Computed values

hexagonal La3Rh2In3 (space group P-62m, hexagonal) / DFT-HSE06 (remark: doubtful: it includes the strain energy of another functional's geometry) / heat of formation -0.8 eV atom⁻¹
orthorhombic Sc2TaPt3 (space group Immm, orthorhombic) / SOGGA11 / heat of formation -1.1 eV atom⁻¹
CrAsSiO (space group P4/nmm) / DFT-HSE06 / heat of formation -0.7 eV atom⁻¹
orthorhombic Y4As3Sb (space group Cmmm, orthorhombic) / DFT-HSE06 (remark: doubtful: it includes the strain energy of another functional's geometry) / heat of formation -1.7 eV atom⁻¹